WC run on ordered In0.5Al0.5HfO3 (space group P4/mmm) finished: density of states within about 0.2 eV of the Fermi level = 0.065 states/eV per atom
GGA-PBEsol run on intermetallic LaMnZn2 (space group P4/mmm), under biaxial strain of -0.75% in the (001) plane finished: density of states within about 0.2 eV of the Fermi level = 0.762 states/eV per atom, mean Fermi velocity = 3.800 10⁵ m/s, spin polarisation near the Fermi level = -11.53 %, largest spin moment on one atom = 3.340 μB, energy relative to the unstrained cell = 0.488 meV/atom, mean in-plane stress, positive in tension = -0.518 GPa
GGA-PBE run on nickel silicide Ni2Si (space group P-62m), at a pressure of 5 GPa finished: density of states within about 0.2 eV of the Fermi level = 0.391 states/eV per atom
PBE+D3(BJ) run on intermetallic CsZn2Al2 (space group I4/mmm) finished: density of states within about 0.2 eV of the Fermi level = 0.665 states/eV per atom
GGA-PBEsol run on intermetallic FePtNi6 (space group P4/mmm) finished: density of states within about 0.2 eV of the Fermi level = 1.230 states/eV per atom, spin polarisation near the Fermi level = -62.02 %, largest spin moment on one atom = 2.805 μB
GGA-PBEsol run on Y2NiAlO6 (space group R-3), +2% biaxial strain in the (0001) plane, other dimensions held finished: density of states within about 0.2 eV of the Fermi level = 0.345 states/eV per atom, spin polarisation near the Fermi level = 100 %, largest spin moment on one atom = 0.755 μB, energy relative to the unstrained cell = 11.86 meV/atom, mean in-plane stress, positive in tension = 9.342 GPa
r²SCAN run on ordered Ge0.5Si2Sn0.5C2 (space group Imm2), (001)-plane biaxial strain: +2%, cell clamped out of plane finished: density of states within about 0.2 eV of the Fermi level = 0.093 states/eV per atom
GGA-PBE run on Nb4CP3 (space group Pmmm), at 20 GPa finished: density of states within about 0.2 eV of the Fermi level = 0.513 states/eV per atom
RPBE run on PtNi3Ge2Si2 (space group Pm), under uniaxial strain of -4.5% in the [001] direction finished: density of states within about 0.2 eV of the Fermi level = 0.288 states/eV per atom
r²SCAN+rVV10 run on platinum nickel silicide PtNi3Si4 (space group R3) finished: density of states within about 0.2 eV of the Fermi level = 0.351 states/eV per atom
DFT-LDA run on Ru2RhCo (space group P2/m), +2.25% shear strain between [100] and [010] finished: density of states within about 0.2 eV of the Fermi level = 1.128 states/eV per atom, mean Fermi velocity = 4.610 10⁵ m/s, energy relative to the unstrained cell = 4.191 meV/atom, shear stress = 4.810 GPa
optB88-vdW run on intermetallic MnFeCoSn (space group F-43m), at the lattice parameters of MnFeCoGa finished: density of states within about 0.2 eV of the Fermi level = 0.643 states/eV per atom, mean Fermi velocity = 1.735 10⁵ m/s, spin polarisation near the Fermi level = 85.97 %, largest spin moment on one atom = 2.607 μB
GGA-PBE run on iridium palladium silicide IrPdSi4 (space group R-3m), at a pressure of 2 GPa finished: density of states within about 0.2 eV of the Fermi level = 0.215 states/eV per atom
vdW-DF-cx run on ordered Hf1.5Ti1.5N2 (space group R32), at a pressure of 8 GPa finished: density of states within about 0.2 eV of the Fermi level = 0.393 states/eV per atom
GGA-PBEsol run on BaNi2AsSb (space group I4mm), under uniaxial strain of +4.5% in the [001] direction finished: density of states within about 0.2 eV of the Fermi level = 0.737 states/eV per atom, energy relative to the unstrained cell = 3.041 meV/atom, uniaxial stress, positive in tension = 1.004 GPa
GGA-PBE run on hafnium niobium nitride HfNbN2 (space group P-6m2) finished: density of states within about 0.2 eV of the Fermi level = 0.350 states/eV per atom, mean Fermi velocity = 4.511 10⁵ m/s